compound & space group & theory & remark & energy of mixing from Mn4OsGe and Mn4OsSi in the Cmmm structure [meV/atom] & Poisson's ratio (Hill average) & longitudinal speed of sound in a polycrystal [km/s] & transverse speed of sound in a polycrystal [km/s] & elastic Debye temperature [K] \\
\hline
Mn₈Os₂SiGe & C2/m, no. 12 & DFT-PBEsol & doubtful: it relaxed to a cell whose proportions differ from the given one's by over 8% & 1.695 & 0.321 & 5.281 & 2.709 & 397.5 \\